Sr3Si4P6 (space group P21/m) by DFT-r2SCAN → electrons per atom (filled shells, Si 3p) 2.5, electrons per atom (filled shells, P 3p) 4.2, band centre from the valence band top (filled shells, P 3p) -2.64 eV